r²SCAN predicts that a gold atom occupying a silicon lattice site (AuSi) in α-quartz SiO2 (overall spin moment 0 μB when the defect charge is -1, 1 μB when it is -2) (remark: a lower electronic state was found; such values missed their lab check) has a ΔE_rel at q = -1, initial geometry q = -2 of 1.71 eV and a ΔE_rel at q = -2, initial geometry q = -1 of 2.16 eV. HSE06 on r2SCAN geometries gives LiTaO3 (R3c, No. 161) (LiNbO3-type structure, in hydrostatic tension) (remark: not checked against measurements) an ideal hydrostatic tensile strength (estimated at the r2SCAN peak strain) of 9.01 GPa. optB88-vdW//r2SCAN+rVV10 predicts that the reaction Si(nPr)(OMe)3 → Si(nPr)(OMe)2* + OMe* (Si(nPr)(OMe)3 = trimethoxy(propyl)silane) on m-ZrO2(-111) hydroxylated with 4.5 bridging OH nm⁻² (1.33 nm² surface unit cell) (remark: not checked against measurements) has a reaction energy from the separated reactants to the adsorbed products of -1.73 eV. r2SCAN+rVV10 gives Ta_2 on TiN(111) whose next N layer is fully replaced by O (not reacted with the substrate) (remark: this method missed its lab check; rests on an intact structure that is metastable against reacting with the surface; its magnetic state differs between methods; an idealized termination) an energy of the heaped or upright form less the flat-lying form of 1.25 eV. r²SCAN predicts that a silicon atom occupying an indium lattice site paired with an interstitial hydrogen atom (Si_In–H_i) in c-In2O3 (charge +2, C1 symmetry, local vibrational mode: the 7th highest of 7, mainly a stretch of O-Si) (remark: its lab check passed, but had no case like this) has a change in harmonic wavenumber when the defect's silicon-28 atom is replaced by silicon-30 of -5.4 1/cm. PBE0-D3(BJ)/SMD//B3LYP-D4 gives cleavage of the Si–C bond in SiF3-CH3, a molecular model of low-k organosilicate glass, by the F⁻ ion in water (1 further explicit water, etchant at 1 mol/L, associative path) (remark: this method missed its lab check; with so few waters the separated reactants lie too high, so the etchant seems too reactive) a free energy of the pre-reaction complex with respect to the isolated reactants at 25 °C of 31.0 kJ/mol, a G(first intermediate, adduct) − G(separated reactants) at 25 °C of -39.9 kJ/mol, a G_rel of intermediate 2 (adduct, 25 °C, reference: reactants at infinite separation) of 0.6 kJ/mol, a Gibbs energy of the third transition state relative to the separated reactants (Si-C breaks and H transfer, 25 °C) of 86.2 kJ/mol and a relative free energy of the product complex (PC) at 25 °C, with the sum of the isolated reactants set to zero of -132.1 kJ/mol. RPBE//r2SCAN+rVV10 predicts that the etch step (*Si)2SnF2 + F2(g) → (*Si)SnF3 + *SiF (F2 breaking the Sn-Si back bond; once the site has reacted with 1 F2; Sn in place of the reacting Si atom) on Si(100)-(2×1), with one F on each dimer atom (1.18 nm² cell) (remark: not checked against measurements) has a product energy minus the sum of the isolated reactant energies of -5.44 eV. one-shot HSE06 on r2SCAN+rVV10 orbitals and geometries gives an unsupported (110) nanosheet comprising 6 cationic layers of t-Hf0.5Zr0.5O2 (P42/nmc) (orientation referred to a 3.6 Å × 3.6 Å × 5.2 Å cell, cation planes alternately Hf and Zr, 2 surface O replaced 1:1 with NH per 26 Å² on each face) (remark: not checked against measurements; it may have no barrier to the lower form; sensitive to the arrangement of H; only metastable; the k-mesh can miss a band edge) an average bulk-based EA of the two surfaces of 0.75 eV. rev-vdW-DF2 with spin-orbit coupling predicts that a 4-layer stack of H-MoTe2 in AbA CaC AcA CbC stacking (atomic planes listed from the bottom, A/B/C for anions and a/b/c for cations) (remark: not checked against measurements) has a wavefunction weight on layer 1 from the bottom at the conduction band edge E_c of 10 %, a wavefunction weight on layer 2 from the bottom at the conduction band edge E_c of 40 %, a wavefunction weight on layer 3 from the bottom at the conduction band edge E_c of 40 % and a wavefunction weight on layer 4 from the bottom at the conduction band edge E_c of 10 %. r2SCAN + T-matrix and Boltzmann transport gives silicon at a substitutional site (SiGe) in alpha-Ge (neutral defects at 1e20 cm⁻³) (remark: this method missed its lab check) a lattice thermal conductivity at 300 K with defect scattering from the mass difference only of 54.6 W/m-K and a lattice thermal conductivity at 300 K with defect scattering from force-constant changes only of 59.7 W/m-K. r2SCAN with HSE06 band edges + a polaron self-interaction correction predicts that a gallium atom occupying a silicon lattice site (GaSi) in zircon-type HfSiO4 (remark: a charge may not be stable; this method missed its lab check on levels) has a 0–0 transition energy for electron capture starting from charge state 0 of 6.05 eV, a relaxation energy for electron capture in charge state 0 of 1.23 eV, an average phonon energy ⟨ħω⟩ for electron trapping at a defect of charge 0 of 54 meV, a Huang–Rhys factor S (lower bound, electron capture, q = 0) of 22.8, a classical energy barrier to non-radiative electron capture by the defect in charge state 0 of 4.70 eV and a PL band width W(300 K) for electron capture by the 0 state of 0.69 eV. ωB97M-V//ωB97X-D3(BJ) gives the gas-phase dissociative ionization e⁻ + PhOMe → OPh + CH3⁺ + 2 e⁻ (parent molecule: anisole) a thermochemical threshold at 0 K of 12.47 eV. r²SCAN predicts that In on Ga's site next to interstitial H in wurtzite GaN (P63mc) (charge -1, Cs symmetry, local vibrational mode: the 2nd highest of 3) has a fraction of the mode's kinetic energy localized on the defect's H atom of 0.95 and an angle of the mode eigenvector to the crystallographic c axis at the defect's hydrogen atom of 89 deg. r²SCAN predicts that a Ga atom (neighbours O at 1.82, 1.83 and 1.93 Å; nearest metal Ga at 2.90 Å; 2.63 Å from the defect) with the most spin in its sphere at interstitial H (charge 0; as a hydroxyl; nearest metals Ga at 2.4 Å, Ga at 2.6 Å, Ga at 2.6 Å, Ga at 3.2 Å and Ga at 3.2 Å) in amorphous Ga2O3 (remark: a learned potential made the glass; this form is never the stable one in HSE06) has a s contribution to the local spin moment in the PAW sphere of 0.121 electrons, a p spin population ρ_p inside the atom's PAW sphere of 0.108 electrons and a d spin density integrated over the atom's PAW sphere of 0.009 electrons. r2SCAN+rVV10 predicts that SiH2 adsorbed on Ru(0001), with a quarter layer of O in hcp hollows (2×2) (coverage 0.99 per nm², intact) (remark: a bond of the surface opens) has a deformation energy of the substrate of 2.81 eV, an E_def(adsorbate) of 0.30 eV, a ΔE_int of the deformed adsorbate and slab of -7.73 eV, a nonlocal dispersion contribution to the adsorption energy of -0.24 eV, an adsorption-induced change in zero-point energy of 0.17 eV and a largest harmonic wavenumber of the adsorbed species of 2189 1/cm. HSE predicts that an O vacancy with added H near the interface of La-doped HfO2/SiO2 on Si(001) (0.2 Å into the amorphous HfO2 from interface 2, the first interface of SiO2 with HfO2) (remark: one site in one model; includes a wider rearrangement of the stack; a lower structure may be missing; the passivant doesn't stay bonded at the defect; its depth differs with its charge; not checked against measurements) has a passivation energy relative to H2 molecules (negative if exothermic) with the Fermi level at Si midgap of 0.43 eV. r2SCAN+rVV10 predicts that SiH2Cl2 on C(100)-(2×1):H with one H per dimer carbon (molecularly adsorbed at 0.99 per nm²) (remark: not checked against measurements) has an E_ad (negative values indicate attraction to the surface) of -0.31 eV. r2SCAN (VASP) gives substitutional W on the Al sublattice at an anti-phase boundary on (111) in Al3Sc (Pm-3m, No. 221) (fault vector 1/2[1-10]) a defect relaxation volume away from the fault, in the bulk-like region of 1.7 Å3. r2SCAN+rVV10 predicts that a Pbcn HfO2 (100) slab in vacuum (6 cation layers) (indices based on a 4.9 × 5.7 × 5.2 Å unit cell, -1.5% in-plane biaxial strain, no adsorbates) (remark: not checked against measurements) has an effective coordination number (ECoN) of cation layer 1, counted from the surface (average of the two surfaces) of 4.7, an effective coordination number (ECoN) of cation layer 2, counted from the surface (average of the two surfaces) of 5.9 and an effective coordination number (ECoN) of cation layer 3, counted from the surface (average of the two surfaces) of 5.9. RPBE//r2SCAN+rVV10 predicts that O-precovered Mo(110) (θ_O = 0.5 ML, 2×1, threefold hollows) after F adsorption to a coverage of 10.7 nm⁻² (surface unit cell of 1.12 nm²) (remark: a rebuilt layer, which a real surface needn't reach; r2SCAN+rVV10 missed its lab check on level shifts) has a work function Φ of 5.77 eV and a change in work function from the unmodified surface of 0.88 eV. DFT-LDA predicts that polar Pca2₁ Hf0.5Zr0.5O2 containing Gd on 6.25% of cation sites together with compensating O-site vacancies on 1.56% of O sites ((111) film with ε_xx = ε_yy = -3% in the film plane, one Hf15Zr15Gd2O63 SQS supercell, homogeneous reversal, former spacer layers carrying the polarization afterwards and former polar layers acting as spacers) (remark: not checked against measurements) has a ferroelectric switching energy barrier of 34.4 meV per formula unit, an energy of the switched state relative to the initial state, with the dopant sites unchanged of 22.9 meV per formula unit and a P_sp (half the switching charge along c) of 55.5 μC/cm2. HSE06 on r2SCAN geometries gives a Ga atom (neighbours O at 1.82, 1.87 and 1.90 Å; nearest metal Ga at 3.11 Å; 1.67 Å from the defect) with the most spin in its sphere at an O vacancy (charge +1; the missing O was bonded to 1 In and 2 Ga; nearest metals Ga at 1.7 Å, In at 2.1 Å, Ga at 2.5 Å, In at 3.1 Å and Ga at 3.6 Å) in amorphous In-Ga oxide (In:Ga = 1:2) (remark: a learned potential made the glass; this form is never the stable one in HSE06) a s contribution to the local spin moment in the PAW sphere of 0.072 electrons, a p spin population ρ_p inside the atom's PAW sphere of 0.088 electrons and a d spin density integrated over the atom's PAW sphere of 0.009 electrons. r2SCAN ΔSCF predicts that an interstitial hydrogen atom paired with an interstitial hydrogen atom (H_i–H_i) in molybdenite (MoS2) (P63/mmc, No. 194) (2H polytype, at the measured lattice, charge 0, atom: Mo with 6 S at 2.38 to 2.41 Å, 4.7 Å from the defect) (remark: such values missed their lab check, which had only other elements) has a Mo 3d binding energy shift with respect to the pristine bulk of -0.03 eV, an initial-state contribution to the Mo 3d core-level shift relative to the perfect crystal of -0.03 eV and a ΔE_B(Mo 3d) due to final-state effects (vs. the pristine host) of 0.00 eV. r2SCAN-D4//ωB97X-D3(BJ) predicts that gaseous TaFCl2 (name: dichlorofluorotantalum) (remark: not checked against measurements; a ground state's spin is unsure) has a vertical IP of 7.77 eV, an adiabatic ionization energy of 7.66 eV, an EA (vertical) of 0.89 eV and an adiabatic electron affinity EA_ad of 1.06 eV.